{"compound": "HfTi2C (hafnium titanium carbide)", "space_group": "Cmmm, no. 65", "method": "the Boltzmann equation for a metal (on r²SCAN's electron-phonon coupling, with PBEsol's spin-orbit correction)", "electron λ_mfp (300 K, r2SCAN, any SOC correction applied) [nm]": 4.3, "r2SCAN electron-phonon resistivity at 300 K, SOC-corrected where applicable [micro-ohm cm]": 32.21, "electrical resistivity of a square nanowire 8 nm wide at 300 K (r2SCAN, with any SOC correction) [micro-ohm cm]": 40.5, "r2SCAN Drude scattering time τ of electrons at 300 K, including any SOC correction [fs]": 10.6, "electrical resistivity anisotropy ratio (max/min)": 1.48, "phonon-limited electrical resistivity at 300 K in the lowest-resistivity direction [micro-ohm cm]": 28.74}
{"compound": "ScMoB4 (scandium molybdenum boride)", "space_group": "Immm, no. 71", "method": "phonons alone in r²SCAN, at 300 K", "electron λ_mfp (300 K, r2SCAN, any SOC correction applied) [nm]": 7.1, "ρ_ph(300 K) [micro-ohm cm]": 15.33}